wurtzite gallium nitride (P63mc, no. 186), (Cd_Ga + Cd_Ga) complex, charge +1, spin 3/2, about C1 symmetry, nucleus: Ga with 4 N at 1.94 to 1.95 Å, 3.85 Å from the atom with the most spin, mean of 2 alike / r²SCAN on HSE06 geometries (remark: the isotropic part lacks core polarization; in a test radical the isotropic part was over 25% off the all-electron value) / isotropic ⁶⁹Ga hyperfine coupling a -23.2 MHz / axial ⁶⁹Ga hyperfine coupling b (A∥ = a + 2b) 0.40 MHz